Calculated properties

Crystal & Symmetry & System & Method & Mean nearest-neighbor separation [angstrom] & Film thickness (nucleus to nucleus) [angstrom] & Shortest nearest-neighbor distance [angstrom] \\
\hline
(112̄0)-oriented Cu₂AsBr surface & P3m1 & 3.5 Å thin film & PBEsol & 2.261 & 2.665 & 2.226 \\